Simulation summary

At the ωB97M-V/SMD//B3LYP-D4 level, the second transition state in the aqueous cleavage of the Si-Sb bond of SiH2(OH)-SbH2 (a cluster model of antimony-doped silicon) by HF with H3O⁺ (3 further explicit waters, etchant at 1 mol/L, its parts already together, associative path; at this point: Si-Sb breaks and H transfer) shows a Si-Sb Wiberg bond order (bond to the leaving group) of 0.22, an intrinsic atomic orbital charge on the central Si of 1.36 e and an intrinsic atomic orbital charge on the leaving Sb of -0.46 e.